DFT results

α-cristobalite SiO2(101) with 4.9 single silanols per nm², Si atom (in C5H14OSbSiTe; bonded to 3 C and Te) of the adsorbed product of the step O-Sb(OEt)2* + Te(SiMe3)2 → O-Sb(OEt)(Te(SiMe3))* + SiMe3(OEt) (earlier: Sb(OEt)3 binds at O-H and loses OEt as EtOH), coverage 0.61 per nm² by r2SCAN+rVV10 (remark: the product may have lower forms) → length of the shortest silicon–carbon bond 1.86 Å, maximum Si–C bond length 1.87 Å, bonded Si–Te distance 2.54 Å, height above the topmost non-hydrogen atom of the adsorbate-free surface 2.8 Å
bare β-Ga2O3 (010) surface, Si atom (bonded to 3 C and Cl) of intact adsorbed SiMe3Cl, at a coverage of 0.73/nm² by r2SCAN+rVV10 (remark: the surface is metastable, as it has a lower form; at best metastable, as a reacted form is lower) → length of the shortest silicon–carbon bond 1.84 Å, maximum Si–C bond length 1.86 Å, bonded Si–Cl distance 2.16 Å, height above the topmost non-hydrogen atom of the adsorbate-free surface 3.1 Å